Simulation summary

- Ce5V2O12 (P1): r2SCAN+U V–O nearest-neighbor distance 1.79 Å, Ce–O nearest-neighbor distance 2.32 Å
- Y3Sc4Ga4 (Immm, no. 71): r2SCAN shortest Ga–Ga distance 2.71 Å, Sc–Ga nearest-neighbor distance 2.77 Å, Y–Ga nearest-neighbor distance 3.15 Å
- Ti3Ni4P4 (Pm): r2SCAN Ni–P nearest-neighbor distance 2.22 Å, Ti–P nearest-neighbor distance 2.41 Å
- LaTiAsO (P4/nmm): r2SCAN La–O nearest-neighbor distance 2.39 Å, Ti–As nearest-neighbor distance 2.57 Å